Computed values

At the PBEsol level, the (001) surface plane of FrSnTe3 in P-1 (7.1 Å thick film) shows an ionization potential of 3.6 eV. At the SCAN+rVV10 level, Fe substituting for Ir (next to 6 Hf, 4 Ir and 2 Mg) in MgHf5Ir6 in C2/m (1 in 12) shows a substitution energy of 1.6 eV. At the mBEEF level, the (010) surface plane of AcCN2F in P21/m (10.3 Å thick film) (remark: doubtful: it includes the strain energy of another functional's geometry) shows a surface energy of 0.7 J/m². At the HSE06 level, a neutral H interstitial in TiPtCuAl in F-43m (32-atom cell, from the pure elements) (remark: doubtful: it includes the strain energy of another functional's geometry) shows a defect formation energy of 0.7 eV. At the LDA level, a nanosheet of titanium trisulphide (TiS3) in Cmcm (3-layer-thick film) shows an electron affinity of 5.2 eV. According to PBEsol, GeSiC3 in Imm2 has a computed band gap of 0.0 eV. According to r²SCAN+rVV10, Ti_{Fe} in Fr2NaFeCl6 in Fm-3m (1 of 4 replaced) (remark: doubtful: it includes the strain energy of another functional's geometry) has a substitution energy of -3.5 eV. At the SOGGA level, a neutral Ca vacancy in CaPd2Sn in P63/mmc (32-atom cell) shows a density of states within about 0.4 eV of the Fermi level of 0.503 states/eV per atom. According to MS0, LiYbCu2P2 in P-3m1 has a density of states within about 0.2 eV of the Fermi level of 0.057 states/eV per atom. At the MS0 level, the (100) surface plane of MgZn2Te3 in I-4m2 (10.9 Å thick film) shows a computed band gap of 2.2 eV. According to PBEsol, F substituting for O in Cs4RhO4 in I4/m (1 in 16) (remark: not the ground state) has a largest spin moment on one atom of 1.355 μB. According to PET-OMAD-S (machine-learned potential), Y2Pt6Si in R-3m has a bulk modulus of 179 GPa. At the r²SCAN level, FeRu3Al12 in Amm2 (remark: doubtful: the gap is so narrow that the bands may be crossed or inverted) shows a computed band gap of 0.1 eV. According to HSE06, Co2Cu2Al in I4/mmm has a computed band gap of 0.0 eV. When UCu2Ge2 (I4/mmm) is measured, a = 4.058, c = 10.207 Å (ThCr2Si2 type). According to PBEsol, UCu2Ge2 in I4/mmm has a lattice constant a of 3.972 Å, a lattice constant c of 10.28 Å, a density of 10.45 g/cm³, a mean distance to the nearest neighbour of 2.531 Å and a shortest distance between two atoms of 2.397 Å. At the rSCAN level, Au_{Sn} (next to 3 S and 3 Se) in Pb3Sn3S4Se2 in P-1 (1 of 9 replaced) (remark: doubtful: it includes the strain energy of another functional's geometry) shows a substitution energy of 1.1 eV.